Cu at the Σ5 (310)[001] symmetric tilt grain boundary in bcc Ta (substituting for Ta 0.8 Å from the boundary plane, one solute atom per 1.04 nm²) was studied in DFT (r2SCAN) (remark: this method missed its lab check), where its segregation energy from a substitutional site in bulk Ta (negative if bound) equals -0.81 eV.